Q: What does r2SCAN give for tetragonal La2MnRh4Sb3 (space group P-4m2)?
A: The formation energy is -0.90 eV atom⁻¹.

Q: What does r²SCAN+rVV10 give for LiTl2AgSe2 (space group Ibam)?
A: The formation energy is -0.60 eV atom⁻¹.

Task: estimate the r2SCAN result for triclinic YTaON2 (space group P-1).
Answer: formation energy -2.23 eV atom⁻¹

Task: estimate the r²SCAN+rVV10 result for triclinic MoTe2Se2Br (space group P-1).
Answer: formation energy -0.42 eV atom⁻¹

Q: What does r2SCAN give for Zr3AsP2 (space group P63/mmc)?
A: The formation energy is -1.48 eV atom⁻¹.

Q: What does r²SCAN+rVV10 give for tetragonal Cs2InBr5 (space group I4mm)?
A: The formation energy is -1.56 eV atom⁻¹.

Task: estimate the r2SCAN result for tetragonal Hf2NbZn (space group P4/mmm).
Answer: formation energy -0.08 eV atom⁻¹

Task: estimate the r²SCAN+rVV10 result for La3SbSe6 (space group Cmc21).
Answer: formation energy -1.78 eV atom⁻¹